First-principles data

ωB97X-D3(BJ) predicts that gaseous ZnH(OtBu) (name: (tert-butoxo)hydridozinc) has a distance from central Zn to ligand H of 1.517 Å, a Zn–O separation of 1.777 Å and a bond angle ∠(H–Zn–O) of 176 deg.